Simulation summary

Q: What does LDA give for the RuIr(110) surface (space group P4/mmm) (9.6 Å thick)?
A: The vacuum work function is 5.58 eV.

Q: What does GGA-PBEsol give for the (001) surface of SrPtIn2 (space group Cmcm) (16.0 Å film)?
A: The vacuum work function is 3.68 eV.

Task: estimate the GGA-PBEsol result for the Heusler FeCo2In(110) surface (6.2 Å thick).
Answer: vacuum work function 4.67 eV

Q: What does GGA-PBEsol give for the NiSi2(110) surface (space group Fm-3m) (3.8 Å thick)?
A: The vacuum work function is 4.61 eV.
Experiment gives NiSi2 (Fm-3m) a work function of 5.03 eV.

Task: estimate the r²SCAN result for the (100) surface of PdNiGaAs (space group Pmn21) (7.0 Å film).
Answer: vacuum work function 4.77 eV

Q: What does r²SCAN give for the LiAuSn2(10-10) surface (space group P-3m1) (11.3 Å thick)?
A: The vacuum work function is 4.03 eV.

Task: estimate the GGA-PBE result for the HfPtBi(110) surface (space group I4mm) (4.8 Å thick).
Answer: vacuum work function 3.93 eV

Q: What does GGA-PBE give for the ZrAlC2(110) surface (space group P4/mmm) (11.4 Å thick)?
A: The vacuum work function is 4.05 eV.

Task: estimate the r2SCAN+rVV10 result for the BaFe2S4(100) surface (space group I4/m) (10.9 Å thick) (remark: doubtful).
Answer: vacuum work function 4.56 eV

Q: What does r2SCAN+rVV10 give for the CaBi2(001) surface (space group Cmcm) (6.8 Å thick)?
A: The vacuum work function is 4.01 eV.

Task: estimate the r2SCAN+D3(BJ)-ATM result for a two-dimensional crystal of TiGePTe2 (space group R3m) (number of layers: 2) (remark: doubtful).
Answer: vacuum work function 5.23 eV

Q: What does GGA-PBEsol give for a neutral Se-on-S antisite in a sheet of TaNbS2Se2 (36-atom cell)?
A: The vacuum work function is 5.02 eV.